Calculated properties

A (110) film of CrNbRuTa (about 11 Å thick, with titanium in place of the outermost chromium) was studied in PBEsol, where its computed band gap equals 0.0 eV.
A (010) slab of CoNi2Se4 (C2/m) (film thickness 3.6 Å) was studied in HSE06, where its computed band gap equals 0.0 eV.